low-density a-InGaZnO₄ (ρ = 5.53 g/cm³), O atom (bonded to 2 Ga and 1 Zn at 1.86 to 1.92 Å), pristine, quenched model 3
functional: DFT-r2SCAN
remark: such values missed their lab check; a learned potential made the glass
¹⁷O QCC (C_Q): 4.72 MHz
EFG asymmetry parameter η: 0.28